rutile TiO2 (P42/mnm, no. 136), Ti-site Pd, charge +1, spin 1/2, about C1 symmetry, nucleus: Pd with 6 O at 1.94 to 1.98 Å, part of the defect, 1.94 Å from the atom with the most spin / DD-PBE0 on HSE06 geometries (remark: transition-metal guests' couplings missed their lab check; a lower, rearranged state exists; the orbital term is left out, and may be large) / b(¹⁰⁵Pd) [A∥ = a + 2b] 8.12 MHz
rutile SnO2 (P42/mnm), Pd on Sn's site, charge +1, spin 1/2, about C2v symmetry, nucleus: Pd with 6 O at 1.95 to 2.00 Å, part of the defect, 1.95 Å from the atom with the most spin / HSE06 hybrid DFT (remark: transition-metal guests' couplings missed their lab check; the orbital term is left out, and may be large) / b(¹⁰⁵Pd) [A∥ = a + 2b] 9.47 MHz
monoclinic Ga2O3, Ga-site Pd, charge 0, spin 1/2, on the Ga site with 6 O at a mean 2.00 Å, about C1 symmetry, nucleus: Pd with 6 O at 2.00 to 2.23 Å, part of the defect and with the most spin / r2SCAN on HSE06 geometries (remark: transition-metal guests' couplings missed their lab check; the orbital term is left out, and may be large) / b(¹⁰⁵Pd) [A∥ = a + 2b] -34.9 MHz